Calculated properties

Ge4 Si4 Ta2 Ti1 Zr1 (No. 25) by MACE-MPA-0 (machine-learned potential) → modulus of rigidity (Hill average) 71.58 GPa, modulus of elasticity (Hill average) 182.9 GPa, ν$_H$ 0.278, longitudinal sound velocity v$_l$ (polycrystalline) 5.567 km/s, transverse wave speed c$_T$ in a polycrystalline solid 3.087 km/s, Debye temperature from elastic constants 400.9 K
Bi2 O9 Si3 (No. 176), ε$_{biax}$ = +0.75% in the (10$\bar{1}$0) plane by r²SCAN → length of lattice vector c 9.587 Å, theoretical density 5.506 g/cm³, mean NN distance 1.696 Å, minimum distance from Bi to its nearest neighbors 2.153 Å, maximum distance from Bi to its first-shell neighbors 2.160 Å, perpendicular strain ε$_⊥$ along the (10$\bar{1}$0) normal -0.272 %
Hf1 N3 Ta1 V1 (No. 156) by WC → formation enthalpy -1.58 eV atom⁻¹
ordered Sn$_{0.25}$Ge$_{0.125}$Si$_{0.625}$ (No. 46) by GGA-PBEsol → K$_0$ 72 GPa
Cu4 Nb1 Ti4 W3 (No. 2), under 10 GPa by HSE12s → calculated band gap E$_g$ 0.00 eV
C2 Nb2 Si1 Ta2 (No. 160), R3m ordering, 21% unlike pairs by GGA-PBEsol → electronic DOS in a window of about ±0.4 eV centered on the Fermi energy 0.587 states/eV per atom, ΔE relative to the R3m ordered structure (43% unlike pairs) -18.45 meV per atom
Al5 Mn4 Ni1 (No. 123) by PET-OMat-S (machine-learned potential) → atomic volume 13.0 Å3/atom
Ag1 Cd1 S4 Sb1 (No. 82) by RS-DDH → calculated band gap E$_g$ 2.33 eV
Pt16ZrBi (C2/m) by r²SCAN → formation enthalpy -0.26 eV atom⁻¹
F3 Tl1 Yb1 (No. 221) by r²SCAN → strong-absorption edge at α = 10 × 10⁴ cm⁻¹ 5.057 eV, reflectance at 589 nm 7.794 %, index of refraction at 589 nm 1.775, imaginary part of the refractive index at 589 nm 0.000, index of refraction at 193 nm 2.164, imaginary part of the refractive index at 193 nm 0.885
C$_8$H$_7$BrS$_2$ (No. 2) by rVV10 (remark: without LO-TO splitting) → highest Γ-point phonon frequency 3146 cm⁻¹
magnesium gallate (No. 64) by SevenNet-0+D3(BJ) (machine-learned potential) → formation enthalpy -2.18 eV atom⁻¹
Ce2 Cu1 Ru1 Si2 (No. 115), +1.5% biaxial (001) strain at constant perpendicular cell length by r²SCAN → calculated band gap E$_g$ 0.00 eV
Cd3 Dy1 (No. 139), +2.4% [110] uniaxial strain, lateral dimensions fixed by GGA-PBEsol → mean NN distance 3.089 Å, minimum distance from Dy to its nearest neighbors 3.089 Å, maximum distance from Dy to its first-shell neighbors 3.089 Å
La1 Mn1 N1 P1 (No. 129), ε$_{biax}$ = -1.5% in the (001) plane by GGA-PBEsol → net magnetization 0.40 μB per atom
Al1 Ta5 (No. 65) by MACE-MPA-0 (machine-learned potential) → K$_0$ 186 GPa
Hf1 O2 Sc6 Zr1 (No. 8) by HSE → atomic volume 19.2 Å3/atom
In1 N2 Zr3 (No. 194), under 4 GPa by TM → calculated band gap E$_g$ 0.00 eV
Pb1 Si1 Y2 (No. 38), in the Y$_2$SiGe lattice by WC → electronic DOS in a window of about ±0.2 eV centered on the Fermi energy 0.451 states/eV per atom, avg. Fermi velocity v$_F$ 4.874 10⁵ m/s
Be1 Hg2 Te4 Zn1 (No. 160) by PET-MAD-S 1.6 (machine-learned potential) → atomic volume 30.4 Å3/atom
Sr2PtAl (R3m), +2.4% biaxial strain in the (0001) plane, other dimensions held by r²SCAN → electronic DOS in a window of about ±0.2 eV centered on the Fermi energy 0.817 states/eV per atom, avg. Fermi velocity v$_F$ 4.491 10⁵ m/s, strain energy E$_s$ 9.917 meV per atom, average in-plane stress (tensile positive) 1.758 GPa
Al2 Ga1 Pt6 Zn3 (No. 65) by GGA-PBEsol (remark: without LO-TO splitting) → highest Γ-point phonon frequency 329 cm⁻¹
Au1 Cr3 (No. 223) by GGA-PBEsol → atomic volume 12.7 Å3/atom
Ge2SnSiO8 (Pmmm), -1% uniaxial strain along [001] by r²SCAN → reciprocal of the direction-averaged inverse hole effective mass 1.442 m_e, strain energy E$_s$ 1.650 meV per atom, uniaxial stress σ (positive in tension) -4.958 GPa
Cl1 H1 S1 Ti1 (No. 160), ε$_{biax}$ = -0.8% in the (0001) plane by HSE06+D3 → atomic volume 14.4 Å3/atom
F6 N1 O2 Pt1 (No. 65), under 6 GPa by rev-vdW-DF2 → atomic volume 11.1 Å3/atom
Ir1 Mg1 Sn2 (No. 63), uniaxial strain ε = +3% along [001] by r²SCAN → atomic volume 20.7 Å3/atom
NbHf2O6 (P42/mnm) by GGA-PBEsol → formation enthalpy -3.23 eV atom⁻¹
Mg3 Se5 Te1 Zn3 (No. 156) by PET-OMat-S (machine-learned potential) → atomic volume 26.3 Å3/atom
Pd2SeS3 (P21), -1.6% biaxial strain in the (001) plane by rVV10 → electronic DOS in a window of about ±0.4 eV centered on the Fermi energy 0.156 states/eV per atom, strain energy E$_s$ 3.649 meV per atom, average in-plane stress (tensile positive) -1.940 GPa
LiHfRhGe (F-43m) by r²SCAN → calculated minimum direct band gap 2.102 eV
KRhSe2 (R-3m) by PET-OMAD-S (machine-learned potential) → K$_0$ 55 GPa